Simulation summary

With r2SCAN+rVV10, we obtain for the reaction Si-O + NH3 → Si-NH2 + H-O of one molecule with one Si-O bond in amorphous Al2SiO5 (at one 1.57 Å bond picked for a low transition state, with the attacked Si bonded to 4 O, and the leaving O to 1 Si and 1 Al at an angle of 147° to the bond, with the molecule beside it, before it reacts) (remark: a learned potential made the glass; other bonds change too) an atoms-in-molecules (AIM) charge on the Si undergoing attack of 3.24 e, a Bader charge q(O) of the leaving atom of -1.62 e, a Bader charge of the nitrogen from the molecule of -1.37 e and a Bader effective charge of the H atom that undergoes transfer of 0.49 e. Calculations on Ag migration by the vacancy mechanism in W2C [P-31m] (on W's site, paired with a vacancy of W, rich limits set by the pure elements or spontaneous vacancies, ignoring other compounds) with PBEsol on r2SCAN geometries (remark: the same calculation in r2SCAN missed its lab check; diffusion in real samples may be far faster) yield an activation energy of diffusion with equilibrium vacancies, W-rich of 4.73 eV and an activation energy of diffusion with equilibrium vacancies, C-rich of 4.63 eV. With HSE06 on r2SCAN geometries, we obtain for an O atom (bonded to 4 In; 3.59 Å from the defect) at an O vacancy (charge +2; the missing O was bonded to 3 In; nearest metals In at 2.3 Å, In at 2.3 Å, In at 2.5 Å, In at 3.1 Å and In at 3.2 Å) in amorphous In-Ga-Zn oxide (In:Ga:Zn = 10:1:1) (remark: such values missed their lab check; a learned potential made the glass; the sign means little, as η is near 1) a ¹⁷O quadrupolar coupling constant C_Q of 1.31 MHz. With harmonic transition-state theory on RPBE//rev-vdW-DF2, we obtain for HI(ads) + O(ads) → OH(ads) + I(ads) on Al/Sc-terminated Al3Sc(111) a log10(k_f/s⁻¹) at 200 °C, per site at unit coverages of 9.8, a log10(k_f/s⁻¹) at 300 °C, per site at unit coverages of 10.1, a log10(k_f/s⁻¹) at 400 °C, per site at unit coverages of 10.4 and a 300 °C reverse rate constant per site at unit coverages, log10(k/s⁻¹) of 5.7. With r2SCAN, we obtain for an O vacancy (charge +2) in amorphous In-Ga-Zn oxide (In:Ga:Zn = 2:1:2) (remark: not checked against measurements; a learned potential made the glass; without the cell's charged background, about 0.2 eV higher per unit of positive charge; with the core hole its sign may differ; some sites include a lasting rearrangement of the glass) a mean of 16 per-site averages of the initial-state O 1s XPS binding energy shift for oxygen within 4 Å of the defect, with respect to the same atoms in its absence of 0.14 eV, an initial-state O 1s binding energy shift (averaged over O atoms within 4 Å of the defect, relative to the same atoms in the defect-free structure, minimum of 16 sites) of -0.28 eV and an initial-state O 1s BE shift (avg. over O within 4 Å of the defect vs. same atoms without it, max. of 16 sites) of 0.35 eV. Calculations on tetragonal (P42/nmc) HfO2 with Ba on 3.12% of the cation sites and compensating vacancies on 1.56% of the O sites (clamped to the polar phase's (111) plane at -1% biaxial strain, in its own lowest orientation, one quasi-random Hf31BaO63 cell) with PBEsol (remark: the same calculation in r2SCAN+rVV10 missed its lab check; the tetragonal cell is distorted, and is tetragonal only on average) yield a ΔE relative to the polar Pca2_1 film of 44.2 meV per formula unit. Calculations on polar orthorhombic ZrO2 (space group Pca2_1) with 6.25% of the cations replaced by Al and 3.12% by W (0 GPa, Zr29Al2WO64 quasirandom supercell, single configuration) with r2SCAN+rVV10 yield a Born effective charge Z* of Al (average) of 3.47 e, a Born effective charge Z* of Zr (average) of 5.36 e, a Born effective charge Z* of W (average) of 6.90 e and a Born effective charge Z* of O (average) of -2.64 e. With r2SCAN+rVV10, we obtain for indium-doped wurtzite GaN (16.7% of cation sites) ((0001) film, ε_xx = ε_yy = 0%, single SQS cell (Ga40In8N48)) a cell volume divided by the number of cation sites of 23.86 Å^3, a c/a lattice parameter ratio of 1.625, a mean dimensionless internal parameter, u of 0.3773 and a mean in-plane stress (tensile positive) of 0.0 GPa. Calculations on the reaction O-H* + TiBr4 → O-TiBr3* + HBr on amorphous SiO2 with 4.1 OH per nm² (1.45 nm² cell) with r2SCAN+rVV10 (remark: this method missed its lab check on barriers; a higher saddle may lie on the way; a lower path may exist; one patch of a glass that a learned potential made; the adsorbed and transition states count from slightly different forms of the surface; the slab has a lower form) yield a barrier height measured from the adsorbed state of 0.52 eV. Calculations on the reaction MoCl5 → MoCl4* + Cl* on clean Ir(111) surface (1.02 nm² surface unit cell, gas-phase pressure of 10 Pa) with transition-state theory on rev-vdW-DF2//r2SCAN+rVV10 (remark: this method missed its lab check on sticking probabilities) yield an Arrhenius E_a of the reaction from the adsorbed state at 250 °C of 0.18 eV, a log10 of the rate constant from the adsorbed state in s⁻¹ at 250 °C of 11.2, a base-10 logarithm of the reverse rate coefficient in s⁻¹ at 250 °C of 9.4 and a log10 of the forward turnover frequency in s⁻¹ at 250 °C, neglecting the reverse reaction of 4.1. Calculations on the intrinsic stacking fault on (111) in InSb [F-43m] (under 3% compressive strain along the plane's normal, counting the work against that constant stress) with HSE06 on r2SCAN geometries (remark: not checked against measurements; the cell has little or no gap) yield a fault energy per unit area of 40.0 mJ/m². With ωB97M-V//ωB97X-D3(BJ), we obtain for an intermediate of the gas-phase ligand exchange TiCl4 + Al(CH3)3 → Ti(CH3)Cl3 + Al(CH3)2Cl (singlet, with both the old and the new bonds) (remark: not checked against measurements) an enthalpy change from the free reactants at 298 K of -28.5 kJ mol⁻¹. With HISS, we obtain for an interstitial Ru atom (Ru_i) in α-aluminum oxide [R-3c, No. 167] (spin magnetic moments of 1 and 0 μB in charge states +3 and +2, respectively, metastable in charge state +3) (remark: from an extrapolated curve; such barriers missed their lab check, and real ones can be far lower) a classical barrier for hole capture at charge state +2 (configuration-coordinate diagram) of 0.30 eV. With harmonic transition-state theory on r2SCAN+rVV10//rev-vdW-DF2, we obtain for cyclo[CH(O)CH2CH2CHCHCH]* + O* → cyclo[CH(O)CH2CHCHCHCH]* + OH* on Mo(110) (remark: the same calculation in rev-vdW-DF2 missed its lab check on barriers) a log10(k_f/s⁻¹) at 200 °C, per site at unit coverages of -1.7, a log10(k_f/s⁻¹) at 300 °C, per site at unit coverages of 0.9, a log10(k_f/s⁻¹) at 400 °C, per site at unit coverages of 2.7 and a 300 °C reverse rate constant per site at unit coverages, log10(k/s⁻¹) of 5.1. Calculations on an H on metal at an O vacancy holding two H (charge +2) in non-crystalline In–Ga–Zn oxide with [In]:[Ga]:[Zn] = 3:1:2 with r2SCAN (remark: such values missed their lab check, which had only other elements; a learned potential made the glass; some sites include a lasting rearrangement of the glass) yield an unsigned quadrupolar coupling C_Q of the ²H nucleus, average of 5 sites of 0.054 MHz, a minimum magnitude of the ²H quadrupolar coupling constant C_Q over 5 sites of 0.043 MHz, a max. absolute ²H QCC (C_Q, 5 sites) of 0.069 MHz and a site-to-site variation in the absolute ²H quadrupole coupling constant C_Q (1σ, 5 sites) of 0.011 MHz. With r2SCAN, we obtain for an interstitial Mn atom (Mn_i) in rutile germania [P4_2/mnm, No. 136] (lowest-energy structure on the migration pathway) (remark: not checked against measurements) a defect relaxation volume in charge state +3 at E_F = E_VBM of 19.8 Å^3 and a relaxation volume in charge state +3 with the Fermi level at the conduction band minimum of 44.5 Å^3.